AuCuSb2 (P-3m1)
functional: DFT (PBE)
ρ: 9.515 g/cc
nearest-neighbor distance averaged over all atoms: 2.734 angstrom
lattice constant a: 4.356 angstrom
unit cell dimension c: 5.354 angstrom
average Sb-site bond length (6 nearest neighbors): 2.851 angstrom

Fe6NiPt (P-6m2)
functional: DFT (PBEsol)
ρ: 11.32 g/cc
nearest-neighbor distance averaged over all atoms: 2.411 angstrom
lattice constant a: 5.008 angstrom
unit cell dimension c: 3.977 angstrom
average Fe-site bond length (12 nearest neighbors): 2.476 angstrom

CaO6PbSn2 (P4/mmm)
functional: DFT (PBE)
ρ: 7.035 g/cc
nearest-neighbor distance averaged over all atoms: 2.206 angstrom
lattice constant a: 4.092 angstrom
unit cell dimension c: 8.188 angstrom
average Sn-site bond length (6 nearest neighbors): 2.047 angstrom

GeS2Sn (R-3m)
functional: DFT (PBEsol)
ρ: 4.997 g/cc
nearest-neighbor distance averaged over all atoms: 2.735 angstrom
lattice constant a: 3.904 angstrom
unit cell dimension c: 19.30 angstrom
average S-site bond length (6 nearest neighbors): 2.771 angstrom